Formula  Symmetry  Functional  Electronic part of the relative permittivity at the r²SCAN level
Ag₆F₃IMo₂O₇  P3m1  DFT-r2SCAN  4.77